With HSE06, we obtain for the (10-10) surface of rhombohedral Sc7BCl12 (R3) (outermost layer Cl, subsurface Cl, Cl (out of ScCl), Sc, Cl, Sc, Cl, ScCl and ScB, from the bulk band edges) an IP of 4.35 eV.

With DD-RSH-CAM, we obtain for a Li-for-Zn substitution (Li_Zn) in monoclinic Zn2GeSiN4 (P21) (2a position with (x, y, z) = (0.08, 0, 0.37)) (remark: further charges may be stable) an acceptor ionization energy (-/0) of 1.21 eV and a (-/0) acceptor level below the conduction band of 3.59 eV.

Calculations on Y vacancy hopping in trigonal YCrTeO6 (P-31c) (ion charge: 3, path: the easiest) with r²SCAN+U on a learned potential's paths yield an activation energy for migration of 3.65 eV.

With HSE06, we obtain for the (011) surface of monoclinic Ag2TeO3 (P21/c) (outermost layer O, subsurface Te, from the bulk band edges) an E_vac − E_CBM of 2.67 eV.

Calculations on a chemically disordered alloy of V0.75Ti0.25O2 (Pnma) with r²SCAN+U yield an alloy mixing energy E_mix of -9.6 meV atom⁻¹, an interaction parameter Ω of -0.154 eV per shared site, a net spin magnetic moment per atom of 0.25 μ_B/atom, a density of 4.17 g/cm³ and a volume in excess of the Vegard's law prediction of 0.4 %.

Calculations on the (11-20) surface of hexagonal CdTe (outermost layer CdTe, subsurface CdTe, from the bulk band edges) with r²SCAN+rVV10 yield an IP of 5.46 eV. As measured, CdTe (phase not stated) has an ionisation energy of 5.78 eV (p-type, quoted as hole affinity).

Calculations on the (001) surface of V2WO6 (P42/mnm) (ending in VO2 over WO2, from the bulk band edges) with HSE06 yield an IP of 4.79 eV.

With r²SCAN+U, we obtain for a neutral V vacancy in NiV2O6 (P-1) (site 2i at 0.45 0.71 0.47, V-rich) a change in total magnetic moment of -3 Bohr magnetons.

Calculations on the (010) surface of BaPdS2 (Cmcm) (ending in Ba over 2 S) with r²SCAN+rVV10 yield a calculated E_gap at the surface of 0.20 eV.

Calculations on the (010) surface of orthorhombic Sc4InAl3 (Pmma) (outermost layer InAl, subsurface 2 Sc) with r2SCAN yield a work function Φ of 4.16 eV.

With r2SCAN, we obtain for the (11-1) surface of petedunnite (CaZnSi2O6) (outermost layer CaO, subsurface SiO, from the bulk band edges) an IP of 6.26 eV.

Calculations on an O-for-P substitution (O_P) in triclinic RuP3 (P-1) (2i position, fractional coordinates 0.18, 0.05, 0.94) with HSE06 (remark: further charges may be stable) yield a (0/+) donor level above the valence band of 1.19 eV and a donor ionization energy (0/+) of 0.74 eV.

Calculations on a Sb-for-Ge substitution (Sb_Ge) in orthorhombic GeS2 (16b site (0.12, 0.11, 0.27)) with r²SCAN+rVV10 with HSE06 band edges yield a number of unpaired electrons in the +1 charge state of 0.00, a number of unpaired electrons in the 0 charge state of 1 and a number of unpaired electrons in the -1 charge state of 0.00.

With r²SCAN with HSE06 band edges, we obtain for a H interstitial defect (H_i) in orthorhombic SrSc2O4 (Pnma) (at the defect's most favorable μ limit) a midgap formation energy of 0.91 eV.

With HSE06, we obtain for a chemically disordered alloy of Be0.933V0.067Te (F-43m) a calculated Eg of 1.53 eV.

Calculations on Er on Zn's site in ZnCN2 (I-42d) with r²SCAN with HSE06 band edges (remark: 4f levels left out) yield a (-/+) transition level above the valence band of 3.54 eV and a (-/+) transition level below the conduction band of 1.36 eV.